Q: What does HSE06+D3 give for Nb4O5I10 [C2, no. 5]?
A: The calculated energy band gap is 1.46 eV.

Task: estimate the r2SCAN result for Gd3InC [Pm-3m].
Answer: calculated energy band gap 0.00 eV

Q: What does r²SCANh give for Ba2SrHf2O7 [I4/mmm, no. 139]?
A: The calculated energy band gap is 4.96 eV.

Q: What does HSE06 give for LuAgTe2 [P-3m1, no. 164]?
A: The calculated energy band gap is 1.24 eV.